| formula | symmetry | theory | remark | formation energy [eV/atom] |
|---|---|---|---|---|
| Cs₂ZnGeSe₄ | P4/nbm | r²SCAN | - | -0.94 |
| ZnZrF₆ | R3̄ | mBEEF | - | -3.46 |
| HgAl₂Po₄ | I4̄ | PET-MAD-S 1.6+D3(BJ) (machine-learned potential) | - | -0.20 |
| Ti3Mo2Al | P4/mmm | MACE-MPA-0 (machine-learned potential) | - | -0.23 |
| Sn₂VMo₂Se₁₀ | P3̄m1 | r²SCAN+rVV10 | doubtful: it includes the strain energy of another functional's geometry | -0.44 |
| Cd₂ZnO₂Cl₂ | C2/m | HSE06 | - | -1.17 |
| As₂STe₂ | P2/m | r²SCAN+D3(BJ) | - | 0.01 |
| Pb₂Sn₃O₈ | C2/m | SevenNet-l3i5 (machine-learned potential) | - | -1.49 |
| Pb₂SiC | R3m | r²SCAN+SOC | - | 0.63 |
| CaBiSeS | R3m | r²SCAN | - | -1.06 |
| Sc2Ti2O7 | Fd-3m | LDA | doubtful: it includes the strain energy of another functional's geometry | -3.61 |
| Os4Ni5 | I4/mmm | HSE06 | - | 0.33 |
| Mg3CdZn3O7 | R3m | MACE-MPA-0 (machine-learned potential) | - | -1.99 |
| TaAsTe | P4/nmm | HSE06 | doubtful: it includes the strain energy of another functional's geometry | -0.18 |
| YB12 | Fm-3m | SevenNet-0 (machine-learned potential) | - | -0.29 |
| LaV₂B₂ | I4/mmm | OFR2 | - | -0.22 |
| Cu₂In₃Sn₂ | C2/m | r²SCAN | - | 0.09 |
| WGaI₆ | F4̄3m | r²SCAN | - | -0.22 |
| Ba₄Ni | Fdd2 | PBEsol | - | 0.02 |
| Hg₃SnSe₂Te₂ | P4/mmm | mBEEF | doubtful: it includes the strain energy of another functional's geometry | -0.07 |
| BaAl2Ti2O8 | P-3 | HSE06 | doubtful: it includes the strain energy of another functional's geometry | -3.24 |
| Ca₅Au₄Al | P4/mmm | WC | doubtful: it includes the strain energy of another functional's geometry | -0.62 |
| Sr₂TcO₄ | I4/mmm | RPA@r²SCAN | - | -2.50 |
| Ca₃SbBrCl₂ | P4/mmm | PET-MAD-S 1.6+D3(BJ) (machine-learned potential) | - | -2.17 |
| YZn₂Ga | Cmcm | mBEEF | doubtful: it includes the strain energy of another functional's geometry | -0.53 |
| TaRhCu₂Ni₂ | Imm2 | PBEsol | - | -0.22 |
| Sc₄CoCu₃ | P4/mmm | r²SCAN+rVV10 | - | -0.30 |
| Nb3Mo2Co | Cmmm | MACE-MPA-0 (machine-learned potential) | - | -0.09 |
| Zr₇TaSi₈ | Cm | r²SCAN | - | -0.91 |
| NaLi₂LaBi₂ | P3̄m1 | optB88-vdW | - | -0.77 |
| InGaNSb | P3m1 | HSE06 | doubtful: it includes the strain energy of another functional's geometry | 0.08 |
| FeRhAl₂ | P4/mmm | RPA@PBEsol | doubtful: it includes the strain energy of another functional's geometry | -0.69 |